DFT results

V2Re in No. 139 was studied in r2SCAN meta-GGA, where its real part ε_1 of the complex permittivity for 633 nm light equals 3.7 and its optical dielectric constant (imaginary part, 633 nm) equals 27.
Sc5ZnSn3 in P63/mcm was studied in r2SCAN meta-GGA, where its imaginary part of the interband dielectric function at 3 eV equals 10 and its imaginary part of the interband dielectric function at 5 eV equals 11.